crystal	symmetry	system	theory	electronic permittivity by independent particles
tetragonal K<sub>2</sub>NiI<sub>6</sub>	P4/mnc, tetragonal	gap: HSE06, wavelength: 589, thickness: 500	r2SCAN+rVV10 with independent particles and HSE06's gap	12.26
NaMoS2	P-1	gap: HSE06, wavelength: 589, thickness: 500	r2SCAN with independent particles and HSE06's gap	10.84